Calculated properties

compound; symmetry; theory; result; measured
Ca2Te7O16; C2; HSE06; theoretical electronic band gap 4.20 eV; -
(101)-oriented tetragonal SrMoO4 surface; -; r2SCAN; surface energy per unit area 0.65 J/m^2; -
Rb3K3BaHfNb6O21; R3; r2SCAN; "minimum principal piezoelectric strain coefficient for a field along the polar axis 6.5 pC/N; largest squared coupling factor of the thickness-shear mode 86.6 %; maximum e31,f 14.21 C/m2; highest thin-film figure of merit for energy harvesting (e31,f²/ε) 122.6 GPa"; -
Re5Si3; I4/mcm; LDA; formation energy from the elements -0.12 eV atom⁻¹; formation enthalpy -157.3 kJ/mol (tetragonal, 298 K, uncertainty 62.8 kJ/mol)